First-principles data

compound, case, theory, remark, result
reaction of Sn(OH)3(OGa(OH)2(H2O)) with H2O2 in water to yield Sn(OH)3(OOH) and Ga(OH)3(H2O), "un-ionized molecules at 1 M in pure water, without explicit solvation", DLPNO-CCSD(T)/CBS//B3LYP-D4 plus ωB97M-V/SMD solvation, checked against only a few measurements, reaction free energy at 25 °C 19.5 kJ mol⁻¹
solution-phase reaction H2O + Ge(OH)3(SiH3) → Ge(OH)4 + SiH4 (solvent: water), "un-ionized molecules at 1 M in pure water, without explicit solvation", LC-ωPBE-D3(BJ)/SMD//B3LYP-D4, checked against only a few measurements, reaction free energy at 25 °C -26.4 kJ mol⁻¹
solution-phase reaction HF + SiF2(OH)(OSiH3) → SiH3(OH) + SiF3(OH) (solvent: water), "un-ionized molecules at 1 M in pure water, without explicit solvation", PBE0-D3(BJ)/SMD//B3LYP-D4, checked against only a few measurements; the continuum hydrates HF too weakly, reaction free energy at 25 °C -17.5 kJ mol⁻¹
reaction of Ge(OH)3(OGeF2(OH)) with HF in water to yield GeF3(OH) and Ge(OH)4, "un-ionized molecules at 1 M in pure water, without explicit solvation", LC-ωPBE-D3(BJ)/SMD//B3LYP-D4, checked against only a few measurements; the continuum hydrates HF too weakly, reaction free energy at 25 °C -11.2 kJ mol⁻¹
solution-phase reaction HBr + GaCl2(AsH2)(H2O) → AsH3 + GaBrCl2(H2O) (solvent: water), "un-ionized molecules at 1 M in pure water, without explicit solvation", r²SCAN-D4/SMD//B3LYP-D4, checked against only a few measurements, reaction free energy at 25 °C -60.5 kJ mol⁻¹
solution-phase reaction NH3 + SiF(OH)2(OSiH3) → SiF(OH)2(NH2) + SiH3(OH) (solvent: water), "un-ionized molecules at 1 M in pure water, without explicit solvation", ωB97M-V/C-PCM//B3LYP-D4, checked against only a few measurements, reaction free energy at 25 °C 50.4 kJ mol⁻¹
solution-phase reaction H2O2 + GeH(GeH3)(SiH3)2 → H2O + GeH(GeH3)(SiH3)(OSiH3) (solvent: water), "un-ionized molecules at 1 M in pure water, without explicit solvation", DLPNO-CCSD(T)/CBS//B3LYP-D4 plus ωB97M-V/SMD solvation, checked against only a few measurements, reaction free energy at 25 °C -418.0 kJ mol⁻¹
solution-phase reaction HOCl + SiH2(SiH3)2 → HCl + SiH(OH)(SiH3)2 (solvent: water), "un-ionized molecules at 1 M in pure water, without explicit solvation", ωB97M-V/C-PCM//B3LYP-D4, checked against only a few measurements, reaction free energy at 25 °C -314.2 kJ mol⁻¹
reaction of Sn(OH)3(OGa(OH)2(H2O)) with HF in water to yield Ga(OH)3(H2O) and SnF(OH)3, "un-ionized molecules at 1 M in pure water, without explicit solvation", DLPNO-CCSD(T)/CBS//B3LYP-D4 plus ωB97M-V/SMD solvation, checked against only a few measurements; the continuum hydrates HF too weakly, reaction free energy at 25 °C -21.6 kJ mol⁻¹
solution-phase reaction HF + SiHF(OH)2 → SiF2(OH)2 + H2 (solvent: water), "un-ionized molecules at 1 M in pure water, without explicit solvation", r²SCAN-D4/SMD//B3LYP-D4, checked against only a few measurements; the continuum hydrates HF too weakly, reaction free energy at 25 °C -125.7 kJ mol⁻¹
solution-phase reaction HF + GeHF(SiH3)2 → GeF2(SiH3)2 + H2 (solvent: water), "un-ionized molecules at 1 M in pure water, without explicit solvation", LC-ωPBE-D3(BJ)/SMD//B3LYP-D4, checked against only a few measurements; the continuum hydrates HF too weakly, reaction free energy at 25 °C -36.3 kJ mol⁻¹
solution-phase reaction HBr + In(OH)2(SbH2)(H2O) → InBr(OH)2(H2O) + SbH3 (solvent: water), "un-ionized molecules at 1 M in pure water, without explicit solvation", LC-ωPBE-D3(BJ)/SMD//B3LYP-D4, checked against only a few measurements, reaction free energy at 25 °C -51.9 kJ mol⁻¹
solution-phase reaction H2O + Si(OH)2(CH2SiH3)2 → SiH3(CH3) + Si(OH)3(CH2SiH3) (solvent: water), "un-ionized molecules at 1 M in pure water, without explicit solvation", r²SCAN-D4/SMD//B3LYP-D4, checked against only a few measurements, reaction free energy at 25 °C -101.5 kJ mol⁻¹
aqueous reaction H3PO4 + Y(OH)2(OSi(OH)3)(H2O) → Y(OH)2(OP(O)(OH)2)(H2O) + Si(OH)4, "un-ionized molecules at 1 M in pure water, without explicit solvation", LC-ωPBE-D3(BJ)/SMD//B3LYP-D4, checked against only a few measurements, reaction free energy at 25 °C -57.2 kJ mol⁻¹
aqueous reaction Si(CH3)2(OCH2CH3)(CH2OC(O)(C(CH3)(=CH2))) + H2O → Si(OH)(CH3)2(CH2OC(O)(C(CH3)(=CH2))) + CH3CH2OH, "un-ionized molecules at 1 M in pure water, without explicit solvation", r²SCAN-D4/SMD//B3LYP-D4, checked against only a few measurements, reaction free energy at 25 °C -11.4 kJ mol⁻¹
solution-phase reaction H2O2 + S(GeH3)(GeH2OH) → H2O + S(GeH3)(OGeH2OH) (solvent: water), "un-ionized molecules at 1 M in pure water, without explicit solvation", r²SCAN-D4/SMD//B3LYP-D4, checked against only a few measurements, reaction free energy at 25 °C -169.5 kJ mol⁻¹
reaction of Si(OH)3(OIn(OH)2(H2O)) with H2O in water to yield Si(OH)4 and In(OH)3(H2O), "un-ionized molecules at 1 M in pure water, without explicit solvation", ωB97M-V/C-PCM//B3LYP-D4, checked against only a few measurements, reaction free energy at 25 °C 17.2 kJ mol⁻¹
solution-phase reaction H2O2 + SiH(GeH3)(SiH3)2 → H2O + SiH(SiH3)2(OGeH3) (solvent: water), "un-ionized molecules at 1 M in pure water, without explicit solvation", r²SCAN-D4/SMD//B3LYP-D4, checked against only a few measurements, reaction free energy at 25 °C -393.0 kJ mol⁻¹
solution-phase reaction HF + SiHF3 → SiF4 + H2 (solvent: water), "un-ionized molecules at 1 M in pure water, without explicit solvation", DLPNO-CCSD(T)/CBS//B3LYP-D4 plus ωB97M-V/SMD solvation, checked against only a few measurements; the continuum hydrates HF too weakly, reaction free energy at 25 °C -99.8 kJ mol⁻¹
reaction H2O2 + [Si(OH)3(BH3)]⁻ → H2O + [Si(OH)3(OBH3)]⁻ in aqueous solution, "un-ionized molecules at 1 M in pure water, without explicit solvation", LC-ωPBE-D3(BJ)/SMD//B3LYP-D4, checked against only a few measurements, reaction free energy at 25 °C -477.7 kJ mol⁻¹
the aqueous reaction H2O + Si(GeH3)2(SiH3)(SiH2OH) → SiH2(OH)2 + SiH(GeH3)2(SiH3), "undissociated molecules at 1 mol/L in pure water, no explicit solvent", ωB97M-V/SMD//B3LYP-D4, checked against only a few measurements, reaction free energy at 25 °C -103.5 kJ mol⁻¹; electronic energy of reaction -84.4 kJ mol⁻¹
reaction Ti(OH)3(OTi(OH)3) + H2O = 2 Ti(OH)4 in aqueous medium, "un-ionized molecules at 1 M in pure water, without explicit solvation", PBE0-D3(BJ)/SMD//B3LYP-D4, checked against only a few measurements, reaction free energy at 25 °C 14.3 kJ mol⁻¹
the aqueous reaction NH3 + GeH2(SiH3)2 → GeH2(NH2)(SiH3) + SiH4, "undissociated molecules at 1 mol/L in pure water, no explicit solvent", ωB97M-V/SMD//B3LYP-D4, checked against only a few measurements, reaction free energy at 25 °C 24.3 kJ mol⁻¹; electronic energy of reaction 31.9 kJ mol⁻¹
solution-phase reaction NH3 + Si(OH)3(OSiF3) → SiF3(NH2) + Si(OH)4 (solvent: water), "un-ionized molecules at 1 M in pure water, without explicit solvation", LC-ωPBE-D3(BJ)/SMD//B3LYP-D4, checked against only a few measurements, reaction free energy at 25 °C 28.1 kJ mol⁻¹
solution-phase process Si(NH2)3(N(CH3)(SiH3)) + H2O → SiH3(NHCH3) + Si(OH)(NH2)3 (solvent: water), "un-ionized molecules at 1 M in pure water, without explicit solvation", PBE0-D3(BJ)/SMD//B3LYP-D4, checked against only a few measurements, reaction free energy at 25 °C -46.4 kJ mol⁻¹
the aqueous reaction SiF2(GeH3)2 + H2O → SiF2(OH)(GeH3) + GeH4, "undissociated molecules at 1 mol/L in pure water, no explicit solvent", PBE0-D3(BJ)/SMD//B3LYP-D4, checked against only a few measurements, reaction free energy at 25 °C -97.4 kJ mol⁻¹
aqueous reaction H2O2 + H8Si4 (SMILES [SiH2]1[SiH2][SiH2][SiH2]1) → H2O + H8OSi4 (SMILES O1[SiH2][SiH2][SiH2][SiH2]1), "un-ionized molecules at 1 M in pure water, without explicit solvation", PBE0-D3(BJ)/SMD//B3LYP-D4, checked against only a few measurements, reaction free energy at 25 °C -493.6 kJ mol⁻¹
aqueous reaction between Si(OH)3(OP(O)(OH)2) and H3PO4 that yields P(O)(OH)2(OP(O)(OH)2) plus Si(OH)4, "un-ionized molecules at 1 M in pure water, without explicit solvation", r²SCAN-D4/SMD//B3LYP-D4, checked against only a few measurements, reaction free energy at 25 °C 18.6 kJ mol⁻¹
aqueous reaction between Si(OH)3(OAl(OH)2(H2O)) and H3PO4 that yields P(O)(OH)2(OAl(OH)2(H2O)) plus Si(OH)4, "un-ionized molecules at 1 M in pure water, without explicit solvation", DLPNO-CCSD(T)/CBS//B3LYP-D4 plus ωB97M-V/SMD solvation, checked against only a few measurements, reaction free energy at 25 °C -21.9 kJ mol⁻¹
aqueous process yielding Si(OH)3(OC(O)(CH3)) + H2O from CH3COOH + Si(OH)4, "un-ionized molecules at 1 M in pure water, without explicit solvation", LC-ωPBE-D3(BJ)/SMD//B3LYP-D4, checked against only a few measurements, reaction free energy at 25 °C 24.1 kJ mol⁻¹
the aqueous reaction CH3C(O)OOH + SiH(GeH3)3 → CH3COOH + Si(OH)(GeH3)3, "undissociated molecules at 1 mol/L in pure water, no explicit solvent", ωB97M-V/SMD//B3LYP-D4, checked against only a few measurements, reaction free energy at 25 °C -400.2 kJ mol⁻¹; electronic energy of reaction -406.8 kJ mol⁻¹
solution-phase reaction H2O2 + Si(OH)(OSiH3)3 → H2O + Si(OOH)(OSiH3)3 (solvent: water), "un-ionized molecules at 1 M in pure water, without explicit solvation", DLPNO-CCSD(T)/CBS//B3LYP-D4 plus ωB97M-V/SMD solvation, checked against only a few measurements, reaction free energy at 25 °C 23.3 kJ mol⁻¹